DFT-PBEsol run on B2 NiAl (remark: without LO-TO splitting) finished: highest-frequency Γ mode without LO–TO splitting = 304 cm^-1
DFT-r2SCAN run on ScRh2CuB (P4/mmm) (remark: without LO-TO splitting) finished: highest-frequency Γ mode without LO–TO splitting = 613 cm^-1
DFT-PBEsol run on ordered Mg0.5Zn0.5Se (#160) (remark: without LO-TO splitting) finished: highest-frequency Γ mode without LO–TO splitting = 294 cm^-1
DFT-PBEsol run on L12 NbIr3 (remark: without LO-TO splitting) finished: highest-frequency Γ mode without LO–TO splitting = 172 cm^-1
DFT-r2SCAN run on Ti2ZrNi4Sb4 (#121), shear strain of +1.5% between the [100] and [001] directions (remark: without LO-TO splitting) finished: highest-frequency Γ mode without LO–TO splitting = 272 cm^-1
rVV10 run on CaMgPCl (#166) (remark: without LO-TO splitting) finished: highest-frequency Γ mode without LO–TO splitting = 333 cm^-1
DFT-r2SCAN run on corundum-type V2O3, +1.6% uniaxial strain parallel to [0001] (remark: without LO-TO splitting) finished: highest-frequency Γ mode without LO–TO splitting = 561 cm^-1
PET-OMAD-S (machine-learned potential) run on VTiSiC3 (#156), shear strain of +2.4% between the [11-20] and [1-100] directions (remark: without LO-TO splitting) finished: highest-frequency Γ mode without LO–TO splitting = 779 cm^-1
DFT-r2SCAN run on Li2LuO6I (#148), under 8 GPa pressure (remark: without LO-TO splitting) finished: highest-frequency Γ mode without LO–TO splitting = 801 cm^-1
r2SCAN+D3(BJ)-ATM run on ordered Mg0.2Zn0.8Se (#82) (remark: without LO-TO splitting) finished: highest-frequency Γ mode without LO–TO splitting = 296 cm^-1
MACE-MPA-0 (machine-learned potential) run on Ag10PtAu (#69), (100) in-plane biaxial strain of +3% (remark: without LO-TO splitting) finished: highest-frequency Γ mode without LO–TO splitting = 151 cm^-1
DFT-r2SCAN run on NaNbO3 (#99) (remark: without LO-TO splitting) finished: highest-frequency Γ mode without LO–TO splitting = 674 cm^-1